Simulation summary

[HISS] O vacancy near the amorphous La2O3/amorphous HfO2 interface, distance to interface 1 = 3.2 Å, in a-HfO2, Hf coordination number 4 (remark: one site in one model; the glass itself may hold the carrier; the defect moves or rebonds away from this site; not converged with the cell's size; a lower structure may be missing; the same calculation in HSE06 missed its lab check): defect level (+2/0) above E_V of a-La2O3 = 4.51 eV
[HISS] O vacancy near the amorphous La2O3/amorphous SiO2 interface, distance to interface 2 = 3.3 Å, in a-SiO2, Si coordination number 2 (remark: one site in one model; a metastable level in HSE06; the same calculation in HSE06 missed its lab check): defect level (+1/0) above E_V of a-La2O3 = 1.08 eV